Calculated properties

r²SCAN+SOC predicts that Pd3CuGa2 (P4/mmm) (remark: doubtful: it includes the strain energy of another functional's geometry) has an energy of formation of -0.48 eV per atom.

DFT-LDA predicts that CaMgAuAl (No. 12) (remark: doubtful: it includes the strain energy of another functional's geometry) has an energy of formation of -0.58 eV per atom.

r²SCAN+SOC gives Ba3Rh3CuIr2Sn6 (No. 22) (remark: doubtful: it includes the strain energy of another functional's geometry) an energy of formation of -0.53 eV per atom.

SevenNet-l3i5 (machine-learned potential) predicts that Y8Ni4Al3Ga (No. 139) has an energy of formation of -0.43 eV per atom.

DFT-LDA gives ordered Ta0.75Nb0.25Ir2 (No. 1) (remark: doubtful: it includes the strain energy of another functional's geometry) an energy of formation of -0.58 eV per atom.

r2SCAN meta-GGA predicts that Fe2Co2Al7 (No. 12) has an energy of formation of -0.31 eV per atom.

MACE-MPA-0 (machine-learned potential) predicts that SrRu2Ge2 (No. 139) has an energy of formation of -0.51 eV per atom.

PET-OMat-S (machine-learned potential) gives Sc3BiSeS5 (P21/m) an energy of formation of -1.45 eV per atom.

PET-OMat-S (machine-learned potential) gives Fe4PdNi7 (Cmmm) an energy of formation of -0.01 eV per atom.

PET-OMat-S (machine-learned potential) gives MnPd3Pt2 (C2) (remark: not the ground state) an energy of formation of -0.21 eV per atom.

r2SCAN meta-GGA gives Ba2Ca2SbBiS (No. 107) an energy of formation of -1.60 eV per atom.

r2SCAN meta-GGA predicts that SrMgZn3O5 (No. 8) has an energy of formation of -2.06 eV per atom.

r2SCAN meta-GGA predicts that Hf4SiC2 (No. 63) has an energy of formation of -0.93 eV per atom.

DFT (PBEsol) gives Sc8Rh4Co2NiPd (P2/m) an energy of formation of -0.74 eV per atom.

vdW-DF2 gives Sr4HgPb2 (No. 166) (remark: doubtful: it includes the strain energy of another functional's geometry) an energy of formation of -0.58 eV per atom.

PET-OMAD-S (machine-learned potential) predicts that W2IrRh5 (No. 38) has an energy of formation of -0.32 eV per atom.

r2SCAN meta-GGA gives CaPdBN (No. 129) an energy of formation of -1.04 eV per atom.

HSE06 hybrid DFT gives Nb2RuTe4 (No. 12) (remark: doubtful: it includes the strain energy of another functional's geometry) an energy of formation of -0.49 eV per atom.

HSE06 hybrid DFT gives SnTaO3 (No. 5) (remark: doubtful: it includes the strain energy of another functional's geometry) an energy of formation of -2.23 eV per atom.

r2SCAN meta-GGA predicts that Pt8Cu3AgGa4 (No. 71) has an energy of formation of -0.48 eV per atom.

PET-OMAD-S (machine-learned potential) gives Cu3BiS4 (No. 31) an energy of formation of -0.25 eV per atom.

HSE06 hybrid DFT gives MnFe3CoPd2Ni (No. 12) (remark: doubtful: it includes the strain energy of another functional's geometry) an energy of formation of -0.20 eV per atom.

OFR2 predicts that Y3As2Bi (No. 164) (remark: doubtful: it includes the strain energy of another functional's geometry) has an energy of formation of -1.47 eV per atom.

TM predicts that Ag2Ti2HfS6 (No. 162) (remark: doubtful: it includes the strain energy of another functional's geometry) has an energy of formation of -1.13 eV per atom.

rVV10 gives Ti2VSe6 (No. 12) an energy of formation of -0.91 eV per atom.

DFT (PBEsol) predicts that LaPd7As2 (No. 139) has an energy of formation of -0.53 eV per atom.

HSE06 hybrid DFT predicts that NbCoSi (P4/nmm) (remark: doubtful: it includes the strain energy of another functional's geometry) has an energy of formation of -0.59 eV per atom.

PET-MAD-S 1.6 (machine-learned potential) predicts that Hf4C2SbAs (P-6m2) has an energy of formation of -1.05 eV per atom.

r2SCAN meta-GGA predicts that TiMo2Ga2 (No. 127) has an energy of formation of -0.28 eV per atom.

mBEEF predicts that tetragonal SrTiO3 (I4/mcm) has an energy of formation of -3.44 eV per atom. As measured, SrTiO3 (cubic, Pm-3m) has a formation enthalpy of -1670.7 kJ/mol (298 K).

r²SCAN+rVV10 predicts that TiCoNiZn (No. 216) has an energy of formation of -0.32 eV per atom.

WC predicts that SrBi2ZrO6 (No. 146) (remark: doubtful: it includes the strain energy of another functional's geometry) has an energy of formation of -2.24 eV per atom.